{"compound": "InGaZnO4 in the amorphous phase", "system": "Ga atom (neighbours O at 1.84, 1.85 and 1.87 Å; H at 1.57 Å; nearest metal Zn at 2.96 Å; 1.57 Å from the defect) at an O vacancy holding one H (charge +1; as H on metal; the missing O was bonded to 1 In, 1 Ga and 2 Zn; nearest metals Ga at 1.9 Å, In at 2.3 Å, Zn at 2.6 Å, Zn at 3.1 Å and In at 3.6 Å)", "method": "r²SCAN", "remark": "such values missed their lab check; a learned potential made the glass; includes a lasting rearrangement of the glass", "⁷¹Ga quadrupolar coupling constant C_Q [MHz]": -19.7, "quadrupolar asymmetry": 0.61}